Simulation summary

Crystal	Space group	Functional	Atomic volume [Å3/atom]
TlCuBiCl6	C2, #5	r2SCAN meta-GGA	30.6
V3Cr3Ge2	R32, #155	DFT (PBEsol)	12.2
SrPdGa2	R-3m, #166	PET-MAD-S 1.6 (machine-learned potential)	22.5
Zr5Se4	I4/m, #87	PET-OMat-S (machine-learned potential)	22.3
chalcopyrite magnesium silicon arsenide	-	PET-OMAD-S (machine-learned potential)	23.4
Ti4Co3IrRh4	P2/c, #13	DFT (PBEsol)	13.2
Fe3Co5	P3m1	MEAM (force field)	11.3
ordered TiSnS0.5Se3.5	Cm, #8	r²SCAN+D3(BJ)	23.9